compound & space group & system & functional & remark & result \\
\hline
a-HfO$_{2}$ (6.7 OH/nm²) & - & Cl atom (in ClF, which has no bond to the surface; bonded to F) of reacted ClF3 (split into ClF (with no bond to the surface) and 2 × F (on Hf)), areal coverage of 0.84 per square nanometer & PBEsol ΔSCF on r2SCAN+rVV10 geometries & its lab check passed, but had no case like this; one small patch, and a learned potential made the glass; other products may be lower; less sure, as electrons probably drifted into a level that the hole pulls down & binding energy E$_{b}$ of the chlorine 2p3/2 level with respect to the vacuum level of the surface without adsorbates (calibrated to one measured line) 204.83 eV \\
InGaZnO$_{4}$ (amorphous, quench rate = 270 K/ps) & - & O atom (bonded to 2 In and 2 Zn; 3.88 Å from the defect) at an O vacancy holding one H (charge +1; as H on metal; the missing O was bonded to 2 In and 2 Ga; nearest metals Ga at 1.9 Å, In at 2.2 Å, Ga at 2.6 Å, In at 2.8 Å and In at 3.5 Å) & LAK on r2SCAN geometries & such values missed their lab check; a learned potential made the glass & electric quadrupole coupling constant C_Q of the O-17 nucleus -2.25 MHz \\
initially clean Al(100) after adsorption of 3.1 H atoms per nm² & - & reaction H(g) → H(surface), 1.27 nm² supercell & r2SCAN+rVV10 & this method missed its lab check & mean differential reaction energy over the range from zero to this coverage -2.36 eV \\
bare Si0.5Ge0.5(100), with buckled dimers (p(2×2)) & - & Cl atom (bonded to Si of the surface) of reacted SiHCl3 (split into Cl2HSi (on Ge) and Cl (on Si)), coverage 0.82 per nm² & r2SCAN ΔSCF on r2SCAN+rVV10 geometries & its lab check passed, but had no case like this; one random arrangement of the alloy; other products may be lower & binding energy E$_{b}$ of the chlorine 2p3/2 level with respect to the vacuum level of the surface without adsorbates (calibrated to one measured line) 203.92 eV \\
the gas-phase reaction GaEt3(PH3) → GaEt3 + PH3 & - & - & ωB97M(2)//PBE0-D3(BJ) & this method missed its lab check & BDE at 298 K 33.9 kJ mol⁻¹ \\
aqueous oxidation of the Si-Si bond of SiH-Si across the dimer of a nine-atom cage cut from Si(100) and capped with H (a cluster model of silicon) by H2O2 & - & +3 explicit H2O, 1 M etchant, 1-step oxidation, alternative to the lowest route found & PBE0-D3(BJ)/SMD//B3LYP-D4 & this method missed its lab check & free energy of activation ΔG$_{act}$ (25 °C, max. rise from reactants or any prior minimum) 119.5 kJ mol⁻¹ \\
α-quartz silicon dioxide & #154 & S$_\text{O}$-H$_\text{i}$ complex, charge state +1, C1 symmetry & RPBE at r2SCAN's lattice & - & H-S bond distance at the defect site 1.372 Å \\
beta-gallia & #12 & Al$_\text{Ga}$-Ga$_\text{i}$ complex, defect charge +1, Ga site with coordination number 4, local symmetry Cs & RPBE at r2SCAN's lattice & the structure may be metastable in r2SCAN & average Al–O bond length over 3 bonds to the defect Al 1.745 Å \\
the reaction Rh(MeCp)* + H* → Rh* + MeCpH* on Rh(111) & - & MeCpH: 1-methylcyclopentadiene & harmonic transition-state theory on optB88-vdW//rev-vdW-DF2 & the same calculation in rev-vdW-DF2 missed its lab check on barriers; the saddle is only one stage's, and another may be higher; DFT didn't follow the whole path & log₁₀(k$_{1}$/s⁻¹), forward step, per site with θ = 1 for each adsorbed reactant, T = 200 °C -1.3; log₁₀(k$_{1}$/s⁻¹), forward step, per site with θ = 1 for each adsorbed reactant, T = 300 °C 1.0; log₁₀(k$_{1}$/s⁻¹), forward step, per site with θ = 1 for each adsorbed reactant, T = 400 °C 2.6; log10 of the reverse rate constant in s⁻¹ at 300 °C, per site at unit coverages 9.0 \\
an isolated pair of neutral Zr and Cs atoms & - & lowest electronic state found, spin-unrestricted & scalar-relativistic Hartree-Fock & unlike r2SCAN's & N↑ − N↓ at 0.45 Å separation 3; N↑ − N↓ at 1.2 Å separation 3; N↑ − N↓ at 2.4 Å separation 5; N↑ − N↓ at 2.6 Å separation 3; N↑ − N↓ at 2.8 Å separation 3 \\
Mo(110), with half a layer of O in threefold hollows (2×1) & - & Si atom (bonded to 4 H) of intact adsorbed SiH4, coverage 0.89 per nm² & PBEsol ΔSCF on r2SCAN+rVV10 geometries & not checked against measurements; at best metastable, as a reacted form is lower & Si 2p3/2 binding energy shift relative to Si bonded to 4 H in gas-phase SiH$_{4}$, with the work function of the adsorbate-free surface added -1.61 eV \\
zinc(II) oxide & - & F$_\text{O}$-V$_\text{Zn}$ complex, charge 0, spin 1/2, about C1 symmetry, nucleus: Zn with 4 O at 1.94 to 2.00 Å, 2.0 Å from the atom with the most spin, the lower in isotropic coupling's size of 2 such & HSE06 hybrid DFT & the isotropic part lacks core polarization & smallest-magnitude principal value of the ⁶⁷Zn hyperfine tensor -15.7 MHz; ⁶⁷Zn HFC tensor eigenvalue of intermediate magnitude -17.1 MHz; zinc-67 hyperfine interaction along the principal axis of strongest coupling -21.4 MHz \\